First-principles data

## diamond (carbon), Al(C)-Al(C) complex, charge +1, spin 1/2, about Cs symmetry, nucleus: C with 3 C at 1.50 to 1.51 Å and 1 Al at 1.94 Å, with the most spin
HSE06 results
isotropic ¹³C hyperfine coupling a: 69.6 MHz
axial ¹³C hyperfine coupling b (A∥ = a + 2b): 41.2 MHz
net spin on the atom (in its Voronoi cell): 0.346 electrons
net s spin on the atom (in its PAW sphere): 0.017 electrons
net p spin on the atom (in its PAW sphere): 0.222 electrons

## 3C-silicon carbide, Pt(Si), 3C polytype, charge 0, spin 1, about Cs symmetry, nucleus: C with 3 Si at 1.85 to 1.89 Å and 1 Pt at 2.04 Å, 2.04 Å from the atom with the most spin
HSE06 results
remark: the ground state is unsure
isotropic ¹³C hyperfine coupling a: 7.69 MHz
axial ¹³C hyperfine coupling b (A∥ = a + 2b): 6.85 MHz
net spin on the atom (in its Voronoi cell): 0.179 electrons
net s spin on the atom (in its PAW sphere): 0.005 electrons
net p spin on the atom (in its PAW sphere): 0.085 electrons